Calculated properties

[PBEsol] AcRu2In2B (P4/mmm): energy of formation = -0.34 eV per atom
[r²SCAN] TaHf2Ge2 (No. 127): energy of formation = -0.71 eV per atom
[r²SCAN] Sr6Si2NH (P4/m): energy of formation = -0.56 eV per atom
[LDA] MoTaKO6 (No. 35): energy of formation = -2.65 eV per atom
[optB86b-vdW] Cd5Te4I2 (No. 164): energy of formation = -0.28 eV per atom
[r2SCAN+rVV10] NiGeSe (P213): energy of formation = -0.32 eV per atom
[r²SCAN] EuS2 (No. 140): energy of formation = -1.62 eV per atom
[r2SCAN+rVV10] CuBaSeF (No. 129): energy of formation = -2.28 eV per atom
[r²SCAN] ZnAu2Hf (No. 123): energy of formation = -0.39 eV per atom
[PBEsol] LaSbS (No. 139): energy of formation = -1.62 eV per atom
[r2SCAN+rVV10] elpasolite BiKCs2F6: energy of formation = -2.89 eV per atom
[PBEsol] NbZrC2 (No. 166): energy of formation = -0.80 eV per atom
[r²SCAN] IrSI (F-43m): energy of formation = -0.32 eV per atom
[PBEsol] LiCuSn (P63/mmc): energy of formation = -0.23 eV per atom
[r2SCAN+rVV10] Hg5CsCl11 (No. 12): energy of formation = -1.05 eV per atom
[r2SCAN+rVV10] In3Se4 (No. 164): energy of formation = -0.59 eV per atom